First-principles data

Zr2VW3 (space group Cmmm) by DFT (r2SCAN) -> computed bandgap 0.00 eV
ordered RuNiGe₀.₅Si₁.₅ (space group #6) by DFT-PBEsol -> computed bandgap 0.00 eV
WMoSe4, sheet by PBE0@PBE -> computed bandgap 2.65 eV
arsenolamprite (arsenic) by RPBE -> computed bandgap 0.00 eV [lab value: band gap 0.3 eV (black arsenic, direct, bulk)]
α-cesium chloride (space group #221), (111) biaxial strain, ε∥ = +1.5%, ε⊥ = 0 by GW (G₀W₀@PBE) -> computed bandgap 7.79 eV [lab value: unstrained CsCl (Pm-3m): band gap 8.3 eV]
ordered Hf₀.₅Zr₀.₅N (space group #123), +2% (001) biaxial strain by DFT-PBE -> computed bandgap 0.00 eV
WMo₂S₄Se₂ (space group #156) by PBE0@PBE -> computed bandgap 1.85 eV
Bi₂Se (space group #164), +2.4% (101̄0) biaxial strain by DFT-PBEsol -> computed bandgap 0.00 eV
YLuSi₂O₇ (space group #5), +0.8% strain applied along the [001] axis by HSE06@PBE -> computed bandgap 6.66 eV
Ge₂SiN₄ (space group #11), +3% strain applied along the [001] axis by PBE0@PBE -> computed bandgap 4.65 eV
Y3In5N8 (space group Cmm2), on the lattice of Y3Sc5N8 by DFT-PBE -> computed bandgap 1.62 eV
ordered Si₀.₅Sn₀.₅ (space group #44), +2.4% (001) biaxial strain by WC -> computed bandgap 0.00 eV